Calculated properties

1. MgZn5Te6 (R3): DFT-PBEsol volume 28.7 Å³ per atom
2. Rb3Bi (Fm-3m), external pressure of 2 GPa: DFT-r2SCAN volume 40.0 Å³ per atom
3. TiSiO4 (C2), +1% biaxial strain in the (001) plane: MS2 (remark: doubtful) hole mass (harmonic mean over directions) 1.885 m_e
4. CoNi3Ge2Si2 (Pm): DFT-PBEsol energy of formation -0.48 eV per atom